Task: estimate the HSE06 ΔSCF on r2SCAN geometries result for the (Be_In + P_In) complex in zinc-blende InP (F-43m) (charge +1, atom: P with 4 P at 2.24 to 2.26 Å, part of the defect) (remark: such values missed their lab check, which had only other elements; one k-point can split like atoms by about 0.3 eV).
Answer: core-level P 2p binding-energy shift (relative to the perfect crystal) 3.53 eV